hydroxylated (0001) surface of α-Al$_{2}$O$_{3}$ with OH coverages of 5.1 nm⁻² (terminal) and 5.1 nm⁻² (bridging), surface Al atom (bonded to 4 O, and to O of the adsorbate; 1.6 Å below the adsorbate-free surface's top heavy atom) beside intact adsorbed acetic acid, adsorbed at a surface density of 0.73 × 10¹⁴ per cm²; PBEsol ΔSCF on r²SCAN+rVV10 geometries (remark: its calibration, in a metal, may not carry over; a bond of the surface opens); Al 2p3/2 core ionization energy (relative to the vacuum level of the surface with no adsorbate, calibrated using one experimental peak): 80.20 eV